According to HSE06 (relaxed in HSE06), one added water molecule (whole or as two hydroxyls) in amorphous Ga-Zn oxide (Ga:Zn = 1:2) (remark: a learned potential made the glass; not checked against measurements, and a related check on crystals missed) has a standard deviation over sites beside voids of the energy as two hydroxyls less that as the whole molecule of 0.24 eV.